crystal, symmetry, system, method, remark, result
β-SiC, -, P(Si)-V(C), HSE06 hybrid DFT, shallow levels aren't counted, most positive stable net charge 3 e; q_min (most negative stable charge) 0 e
K2TeI6, "P21/c, #14", "point defect V(I), site 4e at 0.16 0.0 0.25", r2SCAN+rVV10 with HSE06 band edges, -, "ZPL (e⁻ capture at q = +1) 1.21 eV; Franck–Condon relaxation energy on electron trapping by the +1 charge state 0.84 eV; average phonon energy ⟨ħω⟩ for electron trapping at a defect of charge +1 12 meV; S (Huang–Rhys, lower bound) for e⁻ capture at q = +1 68.5; classical electron capture barrier for charge state +1 0.04 eV"
CaPt2Al2, "I4/mmm, #139", "(001) face, a half layer of Ca termination above Pt", r2SCAN meta-GGA, -, electron work function 2.66 eV
SrPdWO6, "P312, #149", "(11-22) face, O termination above 2 O, from the bulk band edges", r2SCAN meta-GGA, -, E_vac − E_CBM 4.92 eV
β-Ga2O3, C2/m, S on O's site next to interstitial H, HSE06 hybrid DFT, S_O–H_i(+5) may not be converged; the host may rearrange around S_O–H_i(+5); S_O(+4) may not be converged; the host may rearrange around S_O(+4), "pair binding energy (Fermi level at the host's own trapped hole's level, isolated defects minus complex) -1.00 eV"
hcp Y, "P63/mmc, #194", "(10-10) face, Y termination above Y", r2SCAN meta-GGA, -, m_loc of the uppermost Y sites 0.29 Bohr magnetons
ordered In0.75Al0.25Sb, "I-42m, #121", "(101) face, a half layer of Sb termination above In, from the bulk band edges", r2SCAN+rVV10, -, ionization potential (IP) 4.47 eV
KVP2S7, C2, "(021) surface, ending in S over S and P, from the bulk band edges", r2SCAN meta-GGA, -, E_vac − E_CBM 4.58 eV
CaGa2Se4, "I422, #97", point defect La(Ca), r2SCAN+rVV10 with HSE06 band edges, further charges may be stable, (+/-) level relative to the valence band maximum 2.47 eV; (+/-) level's depth below the conduction band minimum 0.15 eV
Sb2(SO4)3, "P21/c, #14", point defect H(i), r2SCAN with HSE06 band edges, further charges may be stable, (+/-) level relative to the valence band maximum 3.50 eV; (+/-) level's depth below the conduction band minimum 2.08 eV
Fe(TeO3)F, "P21/c, #14", "(001) face, O termination above Te, from the bulk band edges", HSE06 hybrid DFT, -, ionization potential (IP) 6.43 eV
ordered WSe0.5S1.5, "Pm, #6", "point defect V(Se), in the growth that favours it most", r2SCAN+rVV10 with HSE06 band edges, -, E_form (E_F at midgap) 1.81 eV
Cu9O2(PO4)4(OH)2, "P-1, #2", "(01-1) face, O termination above Cu", r2SCAN meta-GGA, -, "O surface-atom displacement along the outward normal, referenced to the slab center -0.08 Å"
BaSn2O2(OH)2, "P21/m, #11", "(10-1) face, H (out of OH) termination above O (out of OH) and H", r2SCAN+rVV10, -, "H surface-atom displacement along the outward normal, referenced to the slab center 0.20 Å"
ordered ZnSe0.875S0.125, "F-43m, #216", "point defect H(i), in the growth that favours it most", r2SCAN with HSE06 band edges, -, defect formation energy of the +1 charge state for E_F at the valence band edge 0.58 eV; defect formation energy of the -1 charge state for E_F at the valence band edge 4.01 eV
scheelite HfGeO4, -, point defect H(i), DD-RSH-CAM, -, (+/-) level relative to the valence band maximum 5.33 eV; (+/-) level's depth below the conduction band minimum 2.30 eV